* Al5P2As3 [C2], (100) surface, 4.4 Å film: HSE06 average distance from each atom to its closest neighbor 2.532 Å, distance between the top and bottom atomic planes of the slab 3.702 Å, shortest interatomic distance 2.473 Å
* In₂GaN₃(101̄0) [#164], 11.1 Å film: PBEsol work function Φ 5.08 eV
* La₅Ag₄Sn(110) [#123], 10.5 Å film: PBEsol γ_surf 0.83 J m-2
* Mn2Fe3Pt2Ni3 [P4mm]: PBEsol (remark: not the ground state) K0 177 GPa
* Ba₃Ti₂O₆(101) [#139], 11.7 Å film: HSE06 (remark: doubtful: it includes the strain energy of another functional's geometry) γ_surf 0.81 J m-2
* CoIn4 [Pm-3m]: RPA@r²SCAN formation energy 0.08 eV per atom
* CoRuP2 [P21/m]: r2SCAN electronic DOS in a window of about ±0.2 eV centered on the Fermi energy 0.293 states/eV per atom
* TmPt₃(111) [#221], 4.7 Å film: PBEsol+SOC γ_surf 1.58 J m-2